Computed values

| Formula | Symmetry | System | Theory | Remark | Result |
|---|---|---|---|---|---|
| tetragonal zircon BiVO4 | I41/amd | P substituting for V, 12.5% P | r²SCAN | - | calculated widest gap near the Fermi level 3.079 eV; calculated gap between filled and empty levels 3.079 eV |
| Ti5In | P-62m, #189 | - | MACE-MPA-0 (machine-learned potential) | - | shear modulus (Hill average) 32.63 GPa; Young's modulus (Hill average) 89.17 GPa; elastic constant C11 156.1 GPa; elastic constant C12 113.1 GPa; elastic constant C13 71.20 GPa; elastic constant C33 179.8 GPa |
| Fe5Ir | Cmmm, #65 | - | OFR2 | - | density of states within about 0.2 eV of the Fermi level 0.759 states/eV per atom; spin polarisation near the Fermi level 26.71 %; largest spin moment on one atom 2.602 μB |
| Pt4Pd5In4 | P-1, #2 | Ga on the In site (GaIn), 1/8 substitution | HSE06 | doubtful: it includes the strain energy of another functional's geometry | substitution energy -0.14 eV |